DFT results

LAK on r²SCAN geometries predicts that an O atom (bonded to 1 Ga and 2 Zn; 1.68 Å from the defect) at an O vacancy holding two H (charge +2; as one H on metal and a hydroxyl; the missing O was bonded to 2 Ga and 2 Zn; nearest metals Zn at 1.5 Å, Ga at 1.9 Å, Zn at 2.2 Å, Ga at 2.3 Å and Ga at 3.3 Å) in amorphous oxide with a metal composition of In:Ga:Zn = 1:3:2 (remark: such values missed their lab check; a learned potential made the glass; the sign means little, as η is near 1) has an oxygen-17 quadrupolar coupling C_Q of 3.49 MHz. HSE06 on r²SCAN geometries predicts that an O atom (bonded to 2 In, 1 Ga and 1 Zn at 1.90 to 2.31 Å) in amorphous oxide with a metal composition of In:Ga:Zn = 3:2:1 (defect-free, quenched sample 8) (remark: such values missed their lab check; a learned potential made the glass; the sign means little, as η is near 1) has an oxygen-17 quadrupolar coupling C_Q of 2.07 MHz. HSE06 on r²SCAN geometries gives an O atom (bonded to 3 In and 1 Ga at 1.87 to 2.35 Å) in amorphous In-Ga-Zn oxide (In:Ga:Zn = 2:1:2) (defect-free, quenched sample 6) (remark: such values missed their lab check; a learned potential made the glass) an oxygen-17 quadrupolar coupling C_Q of -4.60 MHz. r2SCAN gives an O atom (bonded to 2 In and 2 Ga; 3.28 Å from the defect) at an O vacancy (charge 0; the missing O was bonded to 3 Ga; nearest metals Ga at 1.5 Å, Ga at 1.7 Å, Ga at 2.5 Å, Ga at 3.3 Å and Ga at 3.5 Å) in amorphous oxide with a metal composition of In:Ga:Zn = 1:4:1 (remark: such values missed their lab check; a learned potential made the glass) an oxygen-17 quadrupolar coupling C_Q of 3.27 MHz and a η$_{Q}$ of 0.45. r2SCAN gives an O atom (bonded to 3 In and 1 Zn at 1.93 to 2.32 Å) in amorphous In-Zn oxide (In:Zn = 1:1) (defect-free, quenched sample 7) (remark: such values missed their lab check; a learned potential made the glass) an oxygen-17 quadrupolar coupling C_Q of -1.52 MHz and a η$_{Q}$ of 0.62. r2SCAN predicts that an O atom (bonded to 3 In at 2.05 to 2.17 Å) in amorphous In-Ga mixed oxide with a molar In-to-Ga ratio of 2:1 (defect-free, quenched sample 6) (remark: such values missed their lab check; a learned potential made the glass) has an oxygen-17 quadrupolar coupling C_Q of 3.68 MHz and a η$_{Q}$ of 0.22. LAK on r²SCAN geometries gives an O atom (bonded to 2 In and 1 Zn; 2.84 Å from the defect) at interstitial H (charge -1; as a hydroxyl; nearest metals Zn at 2.5 Å, Ga at 2.7 Å, In at 2.7 Å, Zn at 2.7 Å and In at 2.9 Å) in amorphous In-Ga-Zn oxide (In:Ga:Zn = 3:1:1) (remark: such values missed their lab check; a learned potential made the glass; it may ionize in a larger cell; metals trap two of the electrons, and in HSE06 such forms are almost never as stable as charge +1) an oxygen-17 quadrupolar coupling C_Q of 4.15 MHz. r2SCAN gives an O atom (bonded to 1 Ga and 2 Zn; to 1 Ga and 3 Zn without the defect; 2.52 Å from the defect) at an O vacancy holding two H (charge 0; as two H on metals; the missing O was bonded to 1 Ga and 3 Zn; nearest metals Zn at 1.6 Å, Ga at 2.0 Å, Zn at 2.2 Å, Zn at 2.3 Å and Ga at 3.3 Å) in amorphous Ga-Zn oxide (Ga:Zn = 1:5) (remark: such values missed their lab check; a learned potential made the glass) an oxygen-17 quadrupolar coupling C_Q of 4.96 MHz and a η$_{Q}$ of 0.53. HSE06 on r²SCAN geometries gives an O atom (bonded to 4 Zn; 3.05 Å from the defect) at interstitial H (charge +1; as a hydroxyl; nearest metals Zn at 2.3 Å, Zn at 2.3 Å, Zn at 2.6 Å, Zn at 2.6 Å and Zn at 2.7 Å) in amorphous In-Zn mixed oxide with a molar In-to-Zn ratio of 1:5 (remark: such values missed their lab check; a learned potential made the glass) an oxygen-17 quadrupolar coupling C_Q of -1.20 MHz. HSE06 on r²SCAN geometries gives an O atom (bonded to 1 In and 3 Zn; 2.88 Å from the defect) at an O vacancy (charge +2; the missing O was bonded to 2 In and 2 Zn; nearest metals Zn at 2.1 Å, In at 2.2 Å, In at 2.6 Å, Zn at 2.8 Å and Zn at 3.1 Å) in amorphous oxide with a metal composition of In:Ga:Zn = 5:1:6 (remark: such values missed their lab check; a learned potential made the glass) an oxygen-17 quadrupolar coupling C_Q of 3.42 MHz. HSE06 on r²SCAN geometries gives an O atom (bonded to 3 In and 1 Zn; 3.33 Å from the defect) at an O vacancy (charge +2; the missing O was bonded to 3 In; nearest metals In at 2.5 Å, In at 2.6 Å, In at 2.6 Å, In at 3.4 Å and In at 3.4 Å) in amorphous In-Zn mixed oxide with a molar In-to-Zn ratio of 5:1 (remark: such values missed their lab check; a learned potential made the glass) an oxygen-17 quadrupolar coupling C_Q of -2.56 MHz. LAK on r²SCAN geometries predicts that an O atom (bonded to 4 In; 2.83 Å from the defect) at interstitial H (charge -1; as a hydroxyl; nearest metals In at 2.6 Å, In at 2.7 Å, In at 2.9 Å, In at 3.2 Å and In at 3.2 Å) in amorphous In2O3 (remark: such values missed their lab check; a learned potential made the glass; metals trap two of the electrons, and in HSE06 such forms are almost never as stable as charge +1; includes a lasting rearrangement of the glass) has an oxygen-17 quadrupolar coupling C_Q of 2.95 MHz. HSE06 on r²SCAN geometries gives an O atom (bonded to 4 Zn; 3.71 Å from the defect) at interstitial H (charge -1; as a hydroxyl; nearest metals Zn at 2.5 Å, Zn at 2.7 Å, In at 2.8 Å, Zn at 2.8 Å and In at 3.1 Å) in amorphous In-Zn mixed oxide with a molar In-to-Zn ratio of 1:2 (remark: such values missed their lab check; a learned potential made the glass; it may ionize in a larger cell; metals trap two of the electrons, and in HSE06 such forms are almost never as stable as charge +1; includes a lasting rearrangement of the glass) an oxygen-17 quadrupolar coupling C_Q of -1.16 MHz. HSE06 on r²SCAN geometries gives an O atom (bonded to 2 Ga and 1 Zn; 2.58 Å from the defect) at an O vacancy (charge +2; the missing O was bonded to 1 In, 1 Ga and 2 Zn; nearest metals Zn at 2.2 Å, Zn at 2.4 Å, Ga at 2.5 Å, In at 2.6 Å and Ga at 3.5 Å) in amorphous InGaZnO$_{4}$ (a-InGaZnO$_{4}$) (remark: such values missed their lab check; a learned potential made the glass) an oxygen-17 quadrupolar coupling C_Q of 4.02 MHz. LAK on r²SCAN geometries predicts that an O atom (bonded to 1 In and 2 Ga; 3.06 Å from the defect) at an O vacancy holding two H (charge +2; as one H on metal and a hydroxyl; the missing O was bonded to 2 Ga and 1 Zn; nearest metals Ga at 1.6 Å, Zn at 2.7 Å, Ga at 2.8 Å, Ga at 2.8 Å and Ga at 3.1 Å) in amorphous oxide with a metal composition of In:Ga:Zn = 1:2:1 (remark: such values missed their lab check; a learned potential made the glass) has an oxygen-17 quadrupolar coupling C_Q of 4.39 MHz. r2SCAN gives an O atom (bonded to 1 In and 2 Ga at 1.81 to 2.12 Å) in amorphous In-Ga mixed oxide with a molar In-to-Ga ratio of 1:5 (defect-free, quenched sample 4) (remark: such values missed their lab check; a learned potential made the glass) an oxygen-17 quadrupolar coupling C_Q of 5.81 MHz and a η$_{Q}$ of 0.37. HSE06 on r²SCAN geometries gives an O atom (bonded to 1 Ga and 2 Zn; 2.10 Å from the defect) at an O vacancy with one H 3.6 Å away (charge -1; as H on metal; the missing O was bonded to 2 Ga and 1 Zn; the metals nearest to the vacant site are Ga at 1.5 Å, Ga at 1.6 Å, Zn at 2.1 Å, Ga at 3.2 Å and Ga at 3.2 Å) in amorphous Ga-Zn oxide (Ga:Zn = 2:1) (remark: such values missed their lab check; a learned potential made the glass; metals trap two of the electrons; includes a lasting rearrangement of the glass) an oxygen-17 quadrupolar coupling C_Q of 4.43 MHz. LAK on r²SCAN geometries predicts that an O atom (bonded to 4 Zn; 2.91 Å from the defect) at an O vacancy (charge 0; the missing O was bonded to 1 Ga and 3 Zn; nearest metals Zn at 1.6 Å, Ga at 1.6 Å, Zn at 1.8 Å, Ga at 3.0 Å and Zn at 3.0 Å) in amorphous Ga-Zn mixed oxide with a molar Ga-to-Zn ratio of 1:1 (remark: such values missed their lab check; a learned potential made the glass) has an oxygen-17 quadrupolar coupling C_Q of 2.86 MHz. r2SCAN gives an O atom (neighbours Ga at 1.80 Å (which has 4 O), In at 2.05 Å (5 O), Zn at 2.08 Å (5 O); 2.51 Å from the defect) at an O vacancy holding two H (charge 0; as two H on metals; the missing O was bonded to 1 Ga and 3 Zn; nearest metals Zn at 1.9 Å, Zn at 2.0 Å, Zn at 2.5 Å, Ga at 3.2 Å and Zn at 3.3 Å) in amorphous oxide with a metal composition of In:Ga:Zn = 2:1:3 (remark: such values missed their lab check; a learned potential made the glass) an oxygen-17 quadrupolar coupling C_Q of 4.25 MHz and a η$_{Q}$ of 0.70. LAK on r²SCAN geometries predicts that an O atom (bonded to 1 In and 2 Ga; 3.32 Å from the defect) at interstitial H (charge -1; as a hydroxyl; nearest metals In at 2.4 Å, Ga at 2.4 Å, Ga at 2.5 Å, Ga at 2.8 Å and Ga at 3.1 Å) in amorphous In-Ga mixed oxide with a molar In-to-Ga ratio of 1:1 (remark: such values missed their lab check; a learned potential made the glass; it may ionize in a larger cell; metals trap two of the electrons, and in HSE06 such forms are almost never as stable as charge +1) has an oxygen-17 quadrupolar coupling C_Q of 5.32 MHz. LAK on r²SCAN geometries gives an O atom (bonded to 2 In, 1 Ga and 1 Zn; 3.70 Å from the defect) at an O vacancy holding one H (charge +1; as H on metal; the missing O was bonded to 2 In, 1 Ga and 1 Zn; nearest metals Ga at 1.6 Å, Zn at 2.1 Å, In at 2.4 Å, In at 2.5 Å and Ga at 3.2 Å) in amorphous In-Ga-Zn oxide (In:Ga:Zn = 4:1:1) (remark: such values missed their lab check; a learned potential made the glass) an oxygen-17 quadrupolar coupling C_Q of -1.55 MHz. r2SCAN predicts that an O atom (bonded to 1 In and 2 Ga at 1.83 to 2.11 Å) (the higher in coupling of 2 such) in amorphous In-Ga mixed oxide with a molar In-to-Ga ratio of 1:2 (defect-free, quenched sample 7) (remark: such values missed their lab check; a learned potential made the glass) has an oxygen-17 quadrupolar coupling C_Q of 5.52 MHz and a η$_{Q}$ of 0.36. HSE06 on r²SCAN geometries gives an O atom (bonded to 1 In, 2 Ga and 1 Zn at 1.96 to 2.16 Å) in amorphous oxide with a metal composition of In:Ga:Zn = 2:1:1 (defect-free, quenched sample 8) (remark: such values missed their lab check; a learned potential made the glass; the sign means little, as η is near 1) an oxygen-17 quadrupolar coupling C_Q of -1.59 MHz. HSE06 on r²SCAN geometries gives an O atom (bonded to 3 In and 1 Zn; 3.38 Å from the defect) at an O vacancy (charge 0; the missing O was bonded to 2 In and 2 Zn; nearest metals Zn at 1.6 Å, Zn at 1.7 Å, In at 2.0 Å, In at 2.3 Å and Ga at 3.3 Å) in amorphous oxide with a metal composition of In:Ga:Zn = 5:1:3 (remark: such values missed their lab check; a learned potential made the glass; the structure isn't a minimum in HSE06) an oxygen-17 quadrupolar coupling C_Q of 2.09 MHz.